Computed values

| Compound | Space group | Case | Functional | Remark | Result |
|---|---|---|---|---|---|
| TiSi2 | Fddd | unsupported Ø 1.32 nm nanowire with [010] axial orientation, made, with a the shortest axis and c the longest, 81 atoms per repeat, as Ti27Si54, 300 K, current along the wire | r2SCAN meta-GGA | not checked against measurements; partly reconstructed from the ideal cut; the k-mesh may miscount a channel | G_ball (ΔE_F = -0.2 eV) 4.10 G₀; G_ball (ΔE_F = -0.1 eV) 4.04 G₀; G_ball (ΔE_F = +0.1 eV) 5.76 G₀; G_ball (ΔE_F = +0.2 eV) 5.77 G₀ |
| clean Rh(111) | - | surface Rh atom (bonded to H and 9 Rh, and to B of the adsorbate; 0.1 Å above the adsorbate-free surface's top heavy atom; one of 2 alike) beside reacted B2H6 (split into B2H5 (on Rh) and H (on Rh)), coverage 1.01 per nm² | r2SCAN+rVV10 | other products may be lower | d_Rh-H 1.67 Å; minimum Rh–Rh bond length 2.65 Å; longest Rh–Rh bond length 2.74 Å; length of the Rh-B bond to the adsorbed species 2.19 Å |
| free-standing (001) slab of monoclinic (P21/c) HfO2 with 6 cation layers | - | at +1.5% biaxial strain, bare | r2SCAN+rVV10 | not checked against measurements; the k-mesh can miss a band edge | mean electron affinity χ of the two faces, referenced to the bulk conduction band minimum 3.15 eV |
| gaseous Mo(OAc)3⁺ | - | triplet, cation of: tris(acetato)molybdenum | ωB97X-D3(BJ) | - | shortest distance from the central molybdenum atom to a ligand oxygen atom 1.969 Å; largest Mo–O separation between centre and ligand 2.131 Å; smallest oxygen–molybdenum–oxygen angle 63 deg; widest O–Mo–O angle 165 deg |
| low quartz (SiO2) | - | pair made of a C atom occupying a Si lattice site and the O vacancy (C(Si)–V(O)), charge +1, spin 1/2, about C1 symmetry, nucleus: O with 2 Si at 1.61 to 1.62 Å, 1.62 Å from the atom with the most spin | HSE06 hybrid DFT | this charge is never the stable one | N_p↑ − N_p↓ in the atom's PAW sphere 0.057 electrons |
| Wulff-shaped particle of brookite (Pbca) TiO2 | - | bare, from bulk and surface energies alone | PBEsol on r2SCAN+rVV10 geometries | the same calculation in r2SCAN+rVV10 missed its lab check; probably wrong, as the bulk phases come out in the wrong order | equivalent sphere diameter above which it is more stable than the rutile (P42/mnm) phase (at that phase's density) 3.0 nm |
| Si(110) slab with H atoms on the remaining surface sites | - | band of the symmetric Si-H stretch of SiH3 bonded to Ge (2 modes per cell) at the reacting site after the step Si2H6(g) → SiH3* + SiH3* (at two bonded surface atoms (bare Ge and bare Ge)), 1.3 nm² cell | rev-vdW-DF2 | the product may have lower forms | avg. bond length (stretching bonds) 1.498 Å |
| fluorinated β-Ga2O3(010), with 11.6 F per nm² | - | reaction Ga* + DME(g) → Ga(DME)* (DME = 1,2-dimethoxyethane) at a top Ga atom (originally bonded to 3 F and 2 O), 1.37 nm² cell | r2SCAN+rVV10 | not checked against measurements; the surface is metastable, as it has a lower form | ΔE of ligand uptake -2.19 eV |